Computed values

Within r2SCAN+rVV10, Sn(OtBu)4 adsorbed on bare Cu(111) (coverage 0.67 per nm², intact) (remark: partly dissociated, with a bond stretched by over 18%; at best metastable, as a reacted form is lower in r2SCAN+rVV10) is found to have a length of the shortest adsorbate-to-surface Sn-Cu bond of 2.52 angstrom, a length of the shortest adsorbate-to-surface O-Cu bond of 1.99 angstrom, a largest change in Sn–O bond distance upon adsorption of 0.377 angstrom, a largest change in C–O bond distance upon adsorption of -0.023 angstrom and a largest change in C–H bond distance upon adsorption of 0.015 angstrom.